Simulation summary

crystal & space group & case & method & remark & result \\
\hline
Ag$_{4}$Mg$_{2}$CaSr$_{5}$ & No. 139 & at the lattice parameters of BaSr$_{5}$Mg$_{2}$Ag$_{4}$ & rMS-RPBEl & - & D(E) averaged from about 0.4 eV below to about 0.4 eV above E$_{F}$ 0.771 states/eV per atom \\
PbIrHfLi & No. 216 & - & MS2 & - & V/N 16.9 Å³ per atom \\
Zr$_{3}$YN$_{4}$ & No. 65 & - & revTPSS & - & V/N 12.6 Å³ per atom \\
ZnNaAs & No. 194 & - & DFT (PBEsol) & without LO-TO splitting & highest phonon wavenumber at q = 0 (without LO–TO splitting) 256 1/cm \\
AuCu2Sn & Amm2 & - & DFT (PBEsol) & - & lowest optical phonon frequency at Γ (imaginary shown as negative) 39.26 1/cm \\
Cu$_{2}$Si$_{2}$S$_{3}$O$_{3}$ & No. 25 & - & HSE06+D3(BJ) & doubtful & formation energy per atom -1.12 eV/atom \\
GaRh$_{2}$Zr & No. 139 & - & hybrid DFT (HSE06) & - & elastic tensor component C$_{13}$ 163.4 GPa; elastic tensor component C$_{33}$ 284.4 GPa; elastic tensor component C$_{44}$ 92.09 GPa; Poisson's ratio (Voigt–Reuss–Hill average) 0.323; polycrystalline longitudinal sound velocity 5.582 km/s; isotropic aggregate V$_{S}$ 2.854 km/s \\
Ti3VC2 & R-3m & - & MACE-MPA-0 (machine-learned potential) & - & polycrystalline shear modulus in the Voigt-Reuss-Hill approximation 60.75 GPa; Young's modulus (Voigt–Reuss–Hill average) 159.7 GPa; elastic tensor component C$_{11}$ 303.5 GPa; elastic tensor component C$_{12}$ 97.10 GPa; elastic tensor component C$_{13}$ 81.70 GPa; elastic tensor component C$_{33}$ 195.2 GPa \\
Sn$_{2}$MgP$_{2}$ & No. 36 & - & optB88-vdW & - & calculated E$_{g}$ 0.16 eV \\
CuBa & No. 166 & - & DFT (r2SCAN) & - & formation energy per atom -0.04 eV/atom \\
RbLuTe2 & R-3m & - & PET-OMAD-S+D3(BJ) (machine-learned potential) & - & elastic tensor component C$_{44}$ 26.40 GPa; Poisson's ratio (Voigt–Reuss–Hill average) 0.280; polycrystalline longitudinal sound velocity 2.941 km/s; isotropic aggregate V$_{S}$ 1.625 km/s; Debye temperature (elastic) 167.9 K \\
barium platinate & Cmcm, No. 63 & on the lattice of SrPtO3 & hybrid DFT (HSE06) & - & calculated E$_{g}$ 2.57 eV \\